Computed values

r2SCAN+rVV10 run on otherwise hydrogen-covered 4H-SiC(0001), reaction CH3Cl(g) → CH3* + Cl* (dissociative adsorption) at two neighbouring top atoms (bare Si and bare Si), in-plane supercell area 0.98 nm² finished: transition-state interatomic distance of the C–Si bond made in the reaction = 3.88 Å, transition-state interatomic distance of the Cl–Si bond made in the reaction = 2.33 Å, d(C–Cl) at the TS (bond cleaved) = 1.95 Å, lower bound on ν‡ (imaginary mode, absolute value) = 464 cm^-1
r2SCAN+rVV10 run on F/NH-terminated β-Si3N4(0001) (6.0 F/nm², 6.0 NH/nm²), ligand transfer F* + Al(CH3)3 → CH3* + AlF(CH3)2, which hands CH3 to a top Si atom (originally bonded to 3 N and 1 F), 1.50 nm² slab cell finished: r(C-Si) at the TS, bond formed = 2.07 Å, r(Al-F) at the TS, bond formed = 1.76 Å, r(Al-C) at the TS, bond broken = 2.22 Å, r(F-Si) at the TS, bond broken = 1.95 Å, lower bound on the imaginary-mode wavenumber of the transition state = 118 cm^-1